Simulation summary

[SevenNet-0 (machine-learned potential)] Li3TaNb2Co3Al3 in P1: transverse elastic wave velocity in the polycrystal = 2.099 km/s, θ_D^el = 296.3 K
[r2SCAN meta-GGA] Ti2Ir2Co2ZnGa in P-4m2: transverse elastic wave velocity in the polycrystal = 2.533 km/s, θ_D^el = 356.5 K
[DFT (PBEsol)] NbAg2 in Immm: transverse elastic wave velocity in the polycrystal = 1.875 km/s, θ_D^el = 247.2 K
[PET-OMAD-S (machine-learned potential)] Ag3TeSe4 in C2/m: transverse elastic wave velocity in the polycrystal = 1.561 km/s, θ_D^el = 188.2 K
[DFT (PBEsol)] MnNi6Cu in P4/mmm: transverse elastic wave velocity in the polycrystal = 3.283 km/s, θ_D^el = 495.4 K
[r2SCAN meta-GGA] SnSi4O9 in C2: transverse elastic wave velocity in the polycrystal = 4.252 km/s, θ_D^el = 630.2 K
[MACE-MPA-0 (machine-learned potential)] La4GePTe2 in Imma, Imma atomic arrangement with 62% mixed pairs: transverse elastic wave velocity in the polycrystal = 2.364 km/s, θ_D^el = 247.2 K
[SevenNet-l3i5 (machine-learned potential)] CdTiTeO6 in P-31c: transverse elastic wave velocity in the polycrystal = 2.700 km/s, θ_D^el = 384.4 K
[r2SCAN meta-GGA] SiGe2 in C2221: transverse elastic wave velocity in the polycrystal = 3.550 km/s, θ_D^el = 428.9 K
[DFT (PBEsol)] MgMn2NbO6 in P1: transverse elastic wave velocity in the polycrystal = 3.533 km/s, θ_D^el = 534.8 K
[DFT (PBEsol)] RuB in Immm: transverse elastic wave velocity in the polycrystal = 4.143 km/s, θ_D^el = 635.8 K
[r2SCAN meta-GGA] Sr3As2 in R-3c: transverse elastic wave velocity in the polycrystal = 2.005 km/s, θ_D^el = 199.7 K